With DFT-HSE06, we obtain for cubic Ni$_2$Cu$_2$Zn$_3$Ge [No. 224] an average volume per atom of 12 Å^3/atom.